Calculated properties

Q: What does PBE0-D3(BJ)/SMD//B3LYP-D4 give for the aqueous cleavage of the Si-Si bond of Si(SiH3)F2-SiH3 (a cluster model of silicon) by water (helped by H3PO4) (3 further explicit waters, etchant at 1 mol/L, associative path) (remark: this method missed its lab check; the change with temperature is unreliable)?
A: The lg(k/s⁻¹) per bond from Eyring theory at 80 °C and c(etchant) = 1 mol/L is -1.2 and the lg(k/s⁻¹) per bond from Eyring theory at 160 °C and c(etchant) = 1 mol/L is -0.4.

Task: estimate the ωB97M-V/C-PCM//B3LYP-D4 result for hydrolytic cleavage of the silicon–oxygen bond of the SiO2 model compound Si(OH)3-OSi(OH)3 facilitated by aqueous H3PO4 (3 additional explicit water molecules, 1 M etchant, associative mechanism) (remark: this method missed its lab check; the change with temperature is unreliable; a lower path may exist).
Answer: lg(k/s⁻¹) per bond from Eyring theory at 80 °C and c(etchant) = 1 mol/L -2.7 and lg(k/s⁻¹) per bond from Eyring theory at 160 °C and c(etchant) = 1 mol/L -2.0

Q: What does r²SCAN-D4/SMD//B3LYP-D4 give for HF-induced Si–Br bond rupture in SiH3-Br in aqueous media (3 additional explicit water molecules, 1 M etchant, associative mechanism) (remark: this method missed its lab check; the change with temperature is unreliable)?
A: The lg(k/s⁻¹) per bond from Eyring theory at 80 °C and c(etchant) = 1 mol/L is 8.5.

Q: What does ωB97M-V/C-PCM//B3LYP-D4 give for the aqueous cleavage of the Si-C bond of Si(OH)3-C≡CH (a cluster model of a low-k film, as made or after a plasma) by HF2⁻ (3 further explicit waters, etchant at 1 mol/L, associative path) (remark: this method missed its lab check; the change with temperature is unreliable; B3LYP-D4 and ωB97M-V disagree, so the saddle may be misplaced)?
A: The lg(k/s⁻¹) per bond from Eyring theory at 80 °C and c(etchant) = 1 mol/L is 2.6.

Task: estimate the ωB97M-V/C-PCM//B3LYP-D4 result for the Si–O bond-breaking reaction between H2O and the organosilicate low-k model compound Si(CH3)(OH)2-OSiH3 in the aqueous phase (model with 3 extra explicit waters, reacting associatively in pure water) (remark: this method missed its lab check; the change with temperature is unreliable).
Answer: decadic logarithm of the Eyring–Polanyi rate per bond in s⁻¹ at 80 °C in neat water -5.5 and decadic logarithm of the Eyring–Polanyi rate per bond in s⁻¹ at 160 °C in neat water -3.9

Task: estimate the ωB97M-V/C-PCM//B3LYP-D4 result for the aqueous cleavage of the Si-Cl bond of Si(OSiH3)3-Cl (a cluster model of SiO2 with leftover Cl) by acid hydrolysis with H3O⁺ (3 additional explicit water molecules, 1 M etchant, associative mechanism) (remark: this method missed its lab check; the change with temperature is unreliable; probably too high, as the hydronium must stay beside the bond).
Answer: lg(k/s⁻¹) per bond from Eyring theory at 80 °C and c(etchant) = 1 mol/L -2.5 and lg(k/s⁻¹) per bond from Eyring theory at 160 °C and c(etchant) = 1 mol/L -1.8

Q: What does LC-ωPBE-D3(BJ)/SMD//B3LYP-D4 give for aqueous-phase silicon–nitrogen bond hydrolysis assisted by H2SO4 in silicon nitride modeled as the SiF3-NHSiH3 cluster (3 additional explicit water molecules, 1 M preassociated etchant, associative pathway) (remark: this method missed its lab check; the change with temperature is unreliable; rough, as its top isn't a saddle; ωB97M-V's Si-N barriers are far below those from measured etch rates)?
A: The log10 k (Eyring, per bond, k in s⁻¹, 80 °C, 1 M preassociated etchant) is 4.7 and the log10 k (Eyring, per bond, k in s⁻¹, 160 °C, 1 M preassociated etchant) is 4.6.

Q: What does LC-ωPBE-D3(BJ)/SMD//B3LYP-D4 give for the aqueous cleavage of the Ga-P bond of Ga(OH)2(H2O)-PH2 (a cluster model of GaP) by acid hydrolysis with H3O⁺ (4 further explicit waters, etchant at 1 mol/L, hydrolysis) (remark: this method missed its lab check; the change with temperature is unreliable; the metal has fewer neighbors than in many solids, so may react far more easily than its film; the metal may hold too few waters; ωB97M-V's barriers on metals are below measured ones)?
A: The lg(k/s⁻¹) per bond from Eyring theory at 80 °C and c(etchant) = 1 mol/L is 4.7 and the lg(k/s⁻¹) per bond from Eyring theory at 160 °C and c(etchant) = 1 mol/L is 5.2.

Q: What does r²SCAN-D4/SMD//B3LYP-D4 give for the aqueous cleavage of the Si-Ge bond of SiH2(GeH3)-GeH3 (a cluster model of SiGe) by HF with HCl (3 further explicit waters, etchant at 1 mol/L, its parts already together, direct path with no adduct) (remark: this method missed its lab check; the change with temperature is unreliable; ωB97M-V's barriers for Ge and SiGe are far above those from measured etch rates)?
A: The log10 k (Eyring, per bond, k in s⁻¹, 80 °C, 1 M preassociated etchant) is -5.8.

Q: What does PBE0-D3(BJ)/SMD//B3LYP-D4 give for Si–O bond cleavage in Si(OSiH3)2(NH2)-OSiH3 (silicon oxynitride cluster model) by H2O in aqueous solution (model with 3 extra explicit waters, reacting associatively in pure water) (remark: this method missed its lab check; the change with temperature is unreliable)?
A: The decadic logarithm of the Eyring–Polanyi rate per bond in s⁻¹ at 80 °C in neat water is 0.0 and the decadic logarithm of the Eyring–Polanyi rate per bond in s⁻¹ at 160 °C in neat water is 0.4.

Task: estimate the LC-ωPBE-D3(BJ)/SMD//B3LYP-D4 result for the aqueous cleavage of the Si-Si bond of Si(OH)3-SiH3 (a cluster model of silicon) by HF (no further explicit waters, etchant at 1 mol/L, direct path with no adduct) (remark: this method missed its lab check; the change with temperature is unreliable).
Answer: lg(k/s⁻¹) per bond from Eyring theory at 80 °C and c(etchant) = 1 mol/L -12.6